According to PBEsol, the (100) surface of orthorhombic Au₂In in Cmc2₁ (8.8 Å thick film) (remark: doubtful: the cells may differ in a second way, such as a distortion that only some of them made, so their differences needn't come from the stated change) has a work function of 4.43 eV. According to r2SCAN, the (110) surface of WCo5Al4 in P4/mmm (5.9 Å film) has a work function of 4.83 eV. At the PBEsol level, the (110) surface of cubic AlCo₃ in Fm3̄m (5.9 Å thick film) shows a work function of 4.91 eV. At the LDA level, the (110) surface of cubic AgAuMg₂ in Fm3̄m (9.2 Å thick film) shows a work function of 4.36 eV. According to HSE06, the (010) surface of monoclinic AgO₆Sr₅ in C2/m (5.3 Å thick film) has a work function of 2.04 eV. According to r2SCAN, the (0001) surface of rhombohedral Ca₂Mg₄Zn in R3̄m (22.2 Å thick film) has a work function of 3.86 eV. According to PBEsol, the (010) surface of orthorhombic B₂Ir₃ in Fdd2 (12.0 Å thick film) has a work function of 5.25 eV. At the LDA level, a (0001)-oriented film of Cu₃Mg₃Y (with a thickness of about 9 Å, orientation given in the ordered crystal's own axes) shows a work function of 3.89 eV. At the PBEsol+SOC level, the (001) surface of orthorhombic AsCrPd in Pnma (3.8 Å thick film) shows a work function of 4.34 eV. According to PBEsol, a (110)-oriented film of Ba₃Ca (thickness ≈ 14 Å, La substituted for the outermost Ba) has a work function of 2.84 eV. According to BEEF-vdW, the (100) surface of Ca2Zn3 in Immm (4.4 Å film) has a work function of 3.07 eV. At the HISS level, the (100) surface of ScCoC2 in P4/nmm (8.3 Å film) shows a work function of 3.53 eV. At the PBEsol level, the (101̄0) surface of hexagonal CuPbY in P6₃mc (11.8 Å thick film) shows a work function of 4.46 eV. According to r²SCAN+SOC, the (110) surface of TaPt in P4/mmm (17.8 Å film) has a work function of 4.54 eV. According to PBEsol, the (101) surface of tetragonal CaCo₄LaP₄ in P4/mmm (7.1 Å thick film) has a work function of 4.41 eV. According to rev-vdW-DF2, the (100) surface of ZrPd2Cu in Pmmn (9.1 Å film) has a work function of 4.59 eV.